First-principles data

- PtCoK2F6 (space group P4/mmm): r2SCAN (remark: doubtful: a missing or small moment may come from starting with too little spin, or none) net magnetic moment μ 0.2 μB/atom
- Zn4CuMn3 (space group Im-3m): LDA net magnetic moment μ 0.0 μB/atom
- VSn3S8 (space group P2/m), +1.5% uniaxial strain along [100], other dimensions held: LDA net magnetic moment μ 0.1 μB/atom
- InCuAgCo3 (space group P3m1): PBE net magnetic moment μ 0.6 μB/atom
- Tl2CoAlF7 (space group Imma): PBE+U net magnetic moment μ 0.0 μB/atom
- AlAuMn2 (space group P4/mmm), on the lattice of Mn2AuZn: PBEsol net magnetic moment μ 0.0 μB/atom
- rhodochrosite (MnCO3) (space group R-3c): PBEsol (remark: not the ground state) net magnetic moment μ 1.0 μB/atom
- FeAgC2O6 (space group R-3): r2SCAN (remark: not the ground state) net magnetic moment μ 0.5 μB/atom